Computed values

[r2SCAN] Mn2In2O7 in Fd-3m: formation energy = -2.0 eV per atom
[r2SCAN] NbNi3 in P63/mmc: formation energy = -0.3 eV per atom [lab value: NbNi3 (δ): formation enthalpy = -130 kJ/mol, or -0.33 eV/atom]
[r2SCAN] Sr4MgSiTe2Se in P63/mmc: formation energy = -1.6 eV per atom
[PBE0] monoclinic Ca16BiSi7O31F in Pm: formation energy = -3.1 eV per atom
[r²SCANh] cubic Ca24HgSn3O32 in Pm-3m: formation energy = -2.9 eV per atom
[r2SCAN] ScHf3N4 in Pm-3m: formation energy = -2.0 eV per atom
[r²SCAN+rVV10] monoclinic W2CrZn3Al6 in P21/m: formation energy = -0.1 eV per atom
[r2SCAN] tetragonal Ta3Ni11Te2 in I4/mmm: formation energy = -0.3 eV per atom
[r2SCAN] orthorhombic Ti4SiN2 in Cmcm: formation energy = -1.4 eV per atom
[r2SCAN] tetragonal Lu3RuC in P4/mmm: formation energy = -0.4 eV per atom
[r2SCAN] hexagonal MnIr3 in P63/mmc: formation energy = -0.2 eV per atom
[r2SCAN] cubic Na2MgRuH6 in Fm-3m: formation energy = -0.3 eV per atom